Simulation summary

## clean gold (111) surface, ordered monolayer of the amine C8H19N (R-NH2 → RNH2*, R = octyl)
rev-vdW-DF2 results
remark: not checked against measurements; without the herringbone reconstruction; a small difference, which magnifies errors; at one density or more, not every molecule is bonded to the surface
differential reaction energy per molecule from 3.92 to 4.58 molecules/nm² (negative = favorable): -0.4 eV
differential reaction energy per molecule from 4.58 to 5.49 molecules/nm² (negative = favorable): -1.7 eV

## pristine AlN(10-10), ordered monolayer of the carboxylic acid C13H23F3O2 (R-COOH → RCOO* + H*, R = 12,12,12-trifluorododecyl, H* on a surface anion)
BEEF-vdW on rev-vdW-DF2 geometries results
remark: not checked against measurements; a small difference, which magnifies errors
differential reaction energy per molecule from 2.59 to 3.24 molecules/nm² (negative = favorable): -5.5 eV
differential reaction energy per molecule from 3.24 to 4.32 molecules/nm² (negative = favorable): -2.6 eV

## bare Ir(111), ordered monolayer of the thiol C12H23F3S (R-SH → RS* + ½ H2, R = 12,12,12-trifluorododecyl)
r²SCAN+rVV10 on rev-vdW-DF2 geometries results
remark: not checked against measurements; a thicker slab probably binds a little more strongly; a small difference, which magnifies errors
differential reaction energy per molecule from 3.14 to 3.93 molecules/nm² (negative = favorable): -2.9 eV
differential reaction energy per molecule from 3.93 to 4.49 molecules/nm² (negative = favorable): -2.2 eV

## rutile SnO2, clean (110) surface, ordered monolayer of the amine C4H11N (R-NH2 → RNH2*, R = butyl)
r²SCAN+rVV10 on rev-vdW-DF2 geometries results
remark: not checked against measurements; sensitive to the slab's thickness; a small difference, which magnifies errors; at one density or more, not every molecule is bonded to the surface
differential reaction energy per molecule from 3.11 to 4.66 molecules/nm² (negative = favorable): -0.5 eV

## clean β-Mo2N (001) surface, ordered monolayer of the thiol C4H10S (R-SH → RS* + ½ H2, R = butyl)
optB88-vdW on rev-vdW-DF2 geometries results
remark: not checked against measurements; r2SCAN+rVV10's magnetism here may be an artefact; the uncoated surface has a lower, rebuilt form; a small difference, which magnifies errors
differential reaction energy per molecule from 3.69 to 5.54 molecules/nm² (negative = favorable): -2.1 eV

## unpassivated (10-10) face of wurtzite ZnO, ordered monolayer of the thiol C12H10S (R-SH → RS* + H*, R = biphenyl-4-yl, H* on a surface anion)
BEEF-vdW on rev-vdW-DF2 geometries results
remark: not checked against measurements; a small difference, which magnifies errors
differential reaction energy per molecule from 2.39 to 2.98 molecules/nm² (negative = favorable): -3.3 eV
differential reaction energy per molecule from 2.98 to 3.98 molecules/nm² (negative = favorable): -1.6 eV

## clean platinum (111) surface, ordered monolayer of the carboxylic acid C5H10O2 (R-COOH → RCOO* + ½ H2, R = butyl)
BEEF-vdW on rev-vdW-DF2 geometries results
remark: not checked against measurements; a small difference, which magnifies errors
differential reaction energy per molecule from 3.75 to 4.28 molecules/nm² (negative = favorable): -1.1 eV
differential reaction energy per molecule from 4.28 to 5.00 molecules/nm² (negative = favorable): 0.2 eV

## pristine ZrN(100), ordered monolayer of the carboxylic acid C7H6O2 (R-COOH → RCOO* + ½ H2, R = phenyl)
BEEF-vdW on rev-vdW-DF2 geometries results
remark: not checked against measurements; a small difference, which magnifies errors
differential reaction energy per molecule from 3.18 to 3.82 molecules/nm² (negative = favorable): -3.6 eV
differential reaction energy per molecule from 3.82 to 4.77 molecules/nm² (negative = favorable): -3.0 eV

## pristine TiC(100), ordered monolayer of the phosphonic acid C12H27O3P (R-PO(OH)2 → RPO3H* + ½ H2, R = dodecyl)
optB88-vdW on rev-vdW-DF2 geometries results
remark: not checked against measurements; a small difference, which magnifies errors
differential reaction energy per molecule from 3.06 to 3.57 molecules/nm² (negative = favorable): -4.3 eV
differential reaction energy per molecule from 3.57 to 4.29 molecules/nm² (negative = favorable): -3.3 eV

## clean silver (111) surface, ordered monolayer of the alkyne C10H18 (R-C≡CH → RCC* + ½ H2, R = octyl)
rev-vdW-DF2 results
remark: not checked against measurements; a small difference, which magnifies errors
differential reaction energy per molecule from 3.97 to 4.63 molecules/nm² (negative = favorable): -0.9 eV
differential reaction energy per molecule from 4.63 to 5.56 molecules/nm² (negative = favorable): -0.7 eV

## bare RuAl(110), ordered monolayer of the phosphonic acid C4H11O3P (R-PO(OH)2 → RPO3H* + ½ H2, R = butyl)
r²SCAN+rVV10 on rev-vdW-DF2 geometries results
remark: not checked against measurements; r2SCAN+rVV10's magnetism here may be an artefact; a small difference, which magnifies errors
differential reaction energy per molecule from 3.19 to 3.99 molecules/nm² (negative = favorable): -2.3 eV

## bare m-WO3(001) surface, ordered monolayer of the phosphonic acid C6H6F9O3P (R-PO(OH)2 → RPO3H* + H*, R = 1H,1H,2H,2H-perfluorohexyl, H* on a surface anion)
optB88-vdW on rev-vdW-DF2 geometries results
remark: not checked against measurements; a small difference, which magnifies errors; at one density or more, protons moved, so the layer isn't quite the equation's product
differential reaction energy per molecule from 1.84 to 3.69 molecules/nm² (negative = favorable): -2.7 eV

## rutile TiO2, clean (110) surface, ordered monolayer of the thiol C10H5F17S (R-SH → RS* + H*, R = 1H,1H,2H,2H-perfluorodecyl, H* on a surface anion)
optB88-vdW on rev-vdW-DF2 geometries results
remark: not checked against measurements; sensitive to the slab's thickness; a small difference, which magnifies errors
differential reaction energy per molecule from 2.09 to 2.61 molecules/nm² (negative = favorable): -1.6 eV

## (0001)-oriented α-Al2O3 with a hydroxylated surface (15.3 bridging OH sites/nm²), ordered monolayer of the silanetriol C6H3F5O3Si (O-H* + R-Si(OH)3 → O-Si(OH)2R* + H2O, R = pentafluorophenyl)
BEEF-vdW on rev-vdW-DF2 geometries results
remark: not checked against measurements; the silanes aren't cross-linked; a small difference, which magnifies errors
differential reaction energy per molecule from 2.56 to 3.41 molecules/nm² (negative = favorable): 1.0 eV

## bare m-ZrO2(001) surface, ordered monolayer of the phosphonic acid C18H39O3P (R-PO(OH)2 → RPO3H* + H*, R = octadecyl, H* on a surface anion)
optB88-vdW on rev-vdW-DF2 geometries results
remark: not checked against measurements; the surface may rebuild to a lower form; a small difference, which magnifies errors; at one density or more, includes a rearrangement of the surface; at one density or more, protons moved, so the layer isn't quite the equation's product
differential reaction energy per molecule from 2.48 to 3.73 molecules/nm² (negative = favorable): -5.1 eV

## rutile GeO2, clean (110) surface, ordered monolayer of the phosphonic acid C4H11O3P (R-PO(OH)2 → RPO3H* + H*, R = butyl, H* on a surface anion)
rev-vdW-DF2 results
remark: not checked against measurements; sensitive to the slab's thickness; a small difference, which magnifies errors; at one density or more, not every molecule is bonded to the surface; at one density or more, protons moved, so the layer isn't quite the equation's product; at one density or more, a proton has passed between the heads, so the equation gives their average form
differential reaction energy per molecule from 3.74 to 4.20 molecules/nm² (negative = favorable): -1.5 eV